formula & space group & case & functional & remark & result \\
\hline
AcTiAsO₂ & Cmcm, orthorhombic & evaluated at temperature T = 600 K & r2SCAN & metallic, and in good metals electrons carry most of the heat; the lattice part leaves out scattering by electrons, so may be too high & lattice thermal conductivity within one 100 nm grain (a) 1.6 W/(m K); lattice thermal conductivity within one 100 nm grain (b) 1.3 W/(m K); lattice thermal conductivity within one 100 nm grain (c) 1.6 W/(m K) \\
Ga7Te10 & R32 & electrons & r²SCAN+SOC & The undoped crystal's own electrons and holes change the coefficient by 10 μV/K or more up to 10¹⁸ per cm³ at 900 K, and the second set's often at heavier doping and lower temperature too. Those values hang on the gap, and on giving electrons and holes the same relaxation time. r2SCAN usually makes a gap too narrow. In the DFT code and without spin-orbit coupling, HSE06 gives these bands a gap of 1.58 eV & Seebeck coefficient at 900 K (doping 1e+18 per cm³) -520 μV/K; Seebeck coefficient at 900 K (doping 1e+19 per cm³) -521 μV/K; Seebeck coefficient at 900 K (doping 1e+20 per cm³) -327 μV/K; Seebeck coefficient at 900 K (doping 1e+21 per cm³) -129 μV/K \\
LiTl₃Mo₂O₈ (lithium thallium molybdenum oxide) & P6₃mc, hexagonal & - & r2SCAN & - & strongest infrared line 807 cm-1; strongest infrared line's intensity 2727 km/mol; total infrared intensity 8796 km/mol; highest polar longitudinal frequency 979 cm-1 \\
CuGaTeS & Cc & - & r2SCAN & - & elastic constant (C46) -0.6 GPa \\
K3LiIrO4 & C2/c & at 300 K & r2SCAN & - & frequency below which heat is carried in 100 nm grains (50%) 52 cm-1; frequency below which heat is carried in 100 nm grains (90%) 237 cm-1 \\
ZrCuSiAs-type LaZnAsO & P4/nmm, tetragonal & evaluated at temperature T = 300 K & r2SCAN & - & frequency below which heat is carried (50%) 61 cm-1; frequency below which heat is carried (90%) 327 cm-1 \\
WMo3S8 & P-6m2 & - & r2SCAN & - & rms displacement along one axis (S, 0 K) 4.4 pm; rms displacement along one axis (S, 300 K) 7.3 pm; rms displacement along one axis (Mo, 0 K) 3.1 pm; rms displacement along one axis (Mo, 300 K) 6.3 pm; rms displacement along one axis (W, 0 K) 2.7 pm; rms displacement along one axis (W, 300 K) 6.1 pm \\
HoMoB₄ (holmium molybdenum boride) & Pbam, orthorhombic & - & r2SCAN & - & highest phonon frequency 897 cm-1; mean phonon frequency 473 cm-1; Debye temperature of the mean phonon frequency 907 K; widest phonon gap 56 cm-1; zero point energy 87.9 meV/atom; isochoric specific heat at 298 K 0.320 J/(g K) \\
intermetallic BaGa₄ & I4/mmm, tetragonal & - & r2SCAN & - & rms displacement at 298 K (Ba, c) 0.105 Å; rms displacement at 298 K (Ba, perpendicular to c) 0.089 Å; rms displacement at 298 K (Ga, c) 0.095 Å; rms displacement at 298 K (Ga, perpendicular to c) 0.106 Å \\
SrLa₂Se₄ (strontium lanthanum selenide) & I-42d, tetragonal & - & r²SCAN+rVV10 & without LO-TO splitting & highest zone-center phonon 175 cm⁻¹ \\
C₄H₅ON₂I & P-1, triclinic & hole-type charge carriers & r²SCAN+SOC & - & Seebeck coefficient at 600 K (doping 1e+18 per cm³) 717 μV/K; Seebeck coefficient at 600 K (doping 1e+19 per cm³) 518 μV/K; Seebeck coefficient at 600 K (doping 1e+20 per cm³) 321 μV/K; Seebeck coefficient at 600 K (doping 1e+21 per cm³) 129 μV/K \\
Mg₂Sn₂As₃P & C2, monoclinic & evaluated at temperature T = 600 K & r²SCAN+rVV10 & - & median free path (heat carriers) 94 nm; median speed (heat carriers) 2.4 km/s; median lifetime (heat carriers) 38 ps \\
C₄H₁₂Cu₃Mo₂N₂O₁₀ & P-1, triclinic & - & r²SCAN+U+rVV10 and HSE06 & - & strongest infrared line 732 cm-1; strongest infrared line's intensity 2946 km/mol; total infrared intensity 12779 km/mol; highest polar longitudinal frequency 3569 cm-1 \\
Ag2BeSiTe4 & I-4 & holes & r²SCAN+SOC & - & highest power factor over relaxation time (300 K) 6.8 ×10¹⁰ W/(m K² s); highest power factor over relaxation time (600 K) 23 ×10¹⁰ W/(m K² s); highest power factor over relaxation time (900 K) 38 ×10¹⁰ W/(m K² s) \\
NaNiH₃ (sodium nickel hydride) & Pm-3m, cubic & evaluated at temperature T = 300 K & r2SCAN & - & median free path (heat carriers) 49 nm; median speed (heat carriers) 3.2 km/s; median lifetime (heat carriers) 14 ps \\
BeCdSn₂As₄ (beryllium cadmium tin arsenide) & I-4, tetragonal & hole-type charge carriers & HSE06+SOC & - & highest power factor over relaxation time (300 K) 7.2 ×10¹⁰ W/(m K² s); highest power factor over relaxation time (600 K) 27 ×10¹⁰ W/(m K² s); highest power factor over relaxation time (900 K) 55 ×10¹⁰ W/(m K² s) \\